{"compound": "amorphous Ga-Zn oxide (Ga:Zn = 1:5)", "system": "Zn atom (with a share of the trapped electrons; neighbours O at 2.03, 2.08 and 2.10 Å; nearest metal Zn at 2.44 Å; 1.54 Å from the defect) at an O vacancy (charge 0; the missing O was bonded to 4 Zn; nearest metals Zn at 1.5 Å, Zn at 1.7 Å, Zn at 2.4 Å, Zn at 2.9 Å and Zn at 3.0 Å)", "method": "HSE06 on r²SCAN geometries", "remark": "such values missed their lab check; a learned potential made the glass; includes a lasting rearrangement of the glass", "C_Q(⁶⁷Zn) [MHz]": -10.7, "electric field gradient asymmetry parameter": 0.57}
{"compound": "non-crystalline In-Zn oxide of metal composition In:Zn = 1:5", "system": "Zn atom (bonded to 4 O; to 3 O without the defect; 2.88 Å from the defect) at an O vacancy holding one H (charge -1; as H on metal; the missing O was bonded to 1 In and 3 Zn; nearest metals Zn at 1.7 Å, Zn at 1.9 Å, In at 2.1 Å, Zn at 2.6 Å and Zn at 2.9 Å)", "method": "LAK on r²SCAN geometries", "remark": "such values missed their lab check; a learned potential made the glass; it may ionize in a larger cell; metals trap two of the electrons, and in HSE06 such forms are almost never as stable as charge +1", "C_Q(⁶⁷Zn) [MHz]": 14.5}
{"compound": "non-crystalline Ga-Zn oxide of metal composition Ga:Zn = 1:1", "system": "Zn atom (neighbours O at 1.89, 1.94, 1.97 and 2.09 Å; nearest metal Zn at 2.90 Å; 3.49 Å from the defect) at an O vacancy (charge +2; the missing O was bonded to 1 Ga and 3 Zn; nearest metals Ga at 2.1 Å, Zn at 2.7 Å, Zn at 2.8 Å, Zn at 2.9 Å and Ga at 3.2 Å)", "method": "r2SCAN", "remark": "such values missed their lab check; a learned potential made the glass; includes a lasting rearrangement of the glass", "C_Q(⁶⁷Zn) [MHz]": 16.3, "electric field gradient asymmetry parameter": 0.17}
{"compound": "non-crystalline Ga-Zn oxide of metal composition Ga:Zn = 1:2", "system": "Zn atom (bonded to 4 O; to 3 O without the defect; 3.29 Å from the defect) at an O vacancy (charge +2; the missing O was bonded to 3 Zn; nearest metals Zn at 2.1 Å, Zn at 2.7 Å, Zn at 2.7 Å, Ga at 3.2 Å and Zn at 3.3 Å)", "method": "r2SCAN", "remark": "such values missed their lab check; a learned potential made the glass; includes a lasting rearrangement of the glass", "C_Q(⁶⁷Zn) [MHz]": 29.6, "electric field gradient asymmetry parameter": 0.43}